Simulation summary

- bare m-HfO2(-111) surface, S atom (in CH3S; bonded to C, and to 2 Hf of the surface; accepting an H bond from O) of reacted MeSH (split into CH3S (on Hf) and H (on O)), 0.76 nm⁻² coverage: r²SCAN ΔSCF on r²SCAN+rVV10 geometries (remark: not checked against measurements; other products may be lower) core-level S 2p3/2 binding-energy shift (relative to S bonded to H and C in gaseous MeSH) -2.68 eV, initial-state part of the S 2p3/2 shift (relative to S bonded to H and C in gaseous MeSH) -0.36 eV, final-state (screening) part of the S 2p3/2 shift (relative to S bonded to H and C in gaseous MeSH) -2.32 eV
- bare anatase TiO2(101), S atom (bonded to 2 H, and to Ti of the surface; donating 2 H bonds to O) of intact adsorbed H2S, coverage 0.86 per nm²: r²SCAN ΔSCF on r²SCAN+rVV10 geometries (remark: not checked against measurements) ΔE_B(S 2p3/2) relative to S bound to 2 H in H2S(g) -0.92 eV, S 2p3/2 XPS shift due to initial-state effects, relative to S with 2 bonded H neighbors in H2S vapor 1.00 eV, S 2p3/2 final-state shift (screening part only) vs. S bonded to 2 H in H2S(g) -1.92 eV